DD-PBE0 run on an O vacancy holding one H in amorphous In-Sn oxide (In:Sn = 9:1), 8 sampled sites that can trap electrons, Fermi level at the conduction band minimum (remark: a learned potential made the glass; not checked against measurements) finished: fraction of sites for which q = +1 is the stable charge state = 100 %